DFT results

InGaZnO4 (11-20) on a ScBO3 (10-11) substrate; r2SCAN+rVV10; W_sep: 1.24 J/m2; d_min (film–substrate): 1.88 Å; interfacial dipole energy: 0.377 eV
C2/c LaNbO4(010) on C2/c PrNbO4(010); r2SCAN+rVV10; W_sep: 1.84 J/m2; d_min (film–substrate): 2.49 Å; interfacial dipole energy: -0.0325 eV
Pt (111) on an Ag (100) substrate, coincidence cell 3; r2SCAN+rVV10; W_sep: 3.08 J/m2; d_min (film–substrate): 2.67 Å; contact potential across the interface: 1.45 eV
tetragonal ZrO2 (001) on an InGaP2 (001) [zincblende (100)] substrate; r2SCAN+rVV10; W_sep: 0.564 J/m2; d_min (film–substrate): 1.94 Å; interfacial dipole energy: -0.537 eV
V (100) on a monoclinic ZrO2 (110) substrate; r2SCAN+rVV10 (remark: this method failed a lab check: work of separation); W_sep: 2.21 J/m2
cubic CdSe (110) on a CsBr (110) substrate; r2SCAN+rVV10; W_sep: 0.349 J/m2; d_min (film–substrate): 3.13 Å; interfacial dipole energy: 1.91 eV
NiAl (110) on an YPd3 (110) substrate; r2SCAN+rVV10; W_sep: 3.65 J/m2; d_min (film–substrate): 2.43 Å; contact potential across the interface: 0.467 eV
ZnCr2O4 (100) on a NaYS2 (10-14) substrate; r2SCAN+rVV10; W_sep: 1.31 J/m2; d_min (film–substrate): 2.15 Å; interfacial dipole energy: 1.04 eV
Cmcm La3TaO7(100) on I-43d Bi4Ge3O12(100); r2SCAN+rVV10; W_sep: 1.24 J/m2; d_min (film–substrate): 1.70 Å; interfacial dipole energy: -2.52 eV
R3m BaTiO3(11-20) on Fd-3m Si(100), fit 4; r2SCAN+rVV10; W_sep: 1.53 J/m2; d_min (film–substrate): 1.69 Å; interfacial dipole energy: -1.56 eV
Pm-3m TmAu(110) on P63mc CdS(11-20); r2SCAN+rVV10 (remark: this method failed a lab check: work of separation); W_sep: 1.60 J/m2
VN (100) on a ThN (100) substrate; r2SCAN+rVV10; W_sep: 1.92 J/m2; d_min (film–substrate): 2.51 Å; contact potential across the interface: 1.42 eV
hexagonal La (0001) on a Ti2AlC (0001) substrate; r2SCAN+rVV10; W_sep: 2.74 J/m2; d_min (film–substrate): 3.02 Å; contact potential across the interface: -1.43 eV
CaHI (001) on an ilmenite-type CaSnO3 (10-14) substrate, coincidence cell 2; r2SCAN+rVV10; W_sep: 0.284 J/m2; d_min (film–substrate): 3.06 Å; interfacial dipole energy: -0.356 eV
Na (110) on a Pd3S (110) substrate, coincidence cell 2; r2SCAN+rVV10; W_sep: 1.69 J/m2; d_min (film–substrate): 2.66 Å; contact potential across the interface: -2.01 eV
Ca (001)/Mo2C (111) interface; r2SCAN+rVV10; W_sep: 2.23 J/m2; min(W_sep, 2γ_metal): 1.10 J/m2; Young's contact angle: 0 degrees; equilibrium interface separation d_eq: 1.55 Å
R-3m Bi2Se3(0001) on R-3m KYS2(0001); r2SCAN+rVV10; W_sep: 0.284 J/m2; d_min (film–substrate): 3.44 Å; interfacial dipole energy: 2.19 eV
Fm-3m Cu(110) on Pm-3m SrZrO3(110), fit 2; r2SCAN+rVV10 (remark: this method failed a lab check: work of separation); W_sep: 1.20 J/m2
TiC (100) on a SrTiO3 (100) substrate; r2SCAN+rVV10 (remark: this method failed a lab check: work of separation); W_sep: 1.20 J/m2
Pb(111) on ZrN(110) (rock salt structure); r2SCAN+rVV10; W_sep: 1.80 J/m2; min(W_sep, 2γ_metal): 0.931 J/m2; Young's contact angle: 0 degrees; equilibrium interface separation d_eq: 2.55 Å
CaS (100) on a Si (110) substrate, coincidence cell 2; r2SCAN+rVV10; W_sep: 0.580 J/m2; d_min (film–substrate): 2.30 Å; interfacial dipole energy: -2.32 eV
RbHoS2 (10-14) on a WSe2 (0001) substrate; r2SCAN+rVV10; W_sep: 0.326 J/m2; d_min (film–substrate): 3.49 Å; interfacial dipole energy: -0.308 eV
δ-NbN (100) on a CaSe (100) substrate; r2SCAN+rVV10 (remark: this method failed a lab check: work of separation); W_sep: 0.845 J/m2
MoO3 (100) on a Ta2O5 (110) substrate; r2SCAN+rVV10; W_sep: 0.389 J/m2; d_min (film–substrate): 2.21 Å; interfacial dipole energy: -0.260 eV